Calculated properties

Within r2SCAN with spin–orbit coupling, holes in Ga4CdAs4Se (No. 160) (remark: The undoped crystal's own electrons and holes change the coefficient by 10 μV/K or more up to 10¹⁸ per cm³ at 900 K, and the second set's often at heavier doping and lower temperature too. Those values hang on the gap, and on giving electrons and holes the same relaxation time. r2SCAN usually makes a gap too narrow. HSE06 gives these bands a gap of 1.04 eV) is found to have a Seebeck coefficient at 600 K and a carrier concentration of 1e+18 cm⁻³ of 509 μV K⁻¹, a Seebeck coefficient at 600 K and a carrier concentration of 1e+19 cm⁻³ of 319 μV K⁻¹, a Seebeck coefficient at 600 K and a carrier concentration of 1e+20 cm⁻³ of 163 μV K⁻¹ and a Seebeck coefficient at 600 K and a carrier concentration of 1e+21 cm⁻³ of 74 μV K⁻¹.